When Pm-3m Sr3SnO(100) on R-3m Bi2Te3(0001) is calculated with r2SCAN+rVV10 (remark: this method failed a lab check: work of separation), the W_sep is 1.33 J m-2.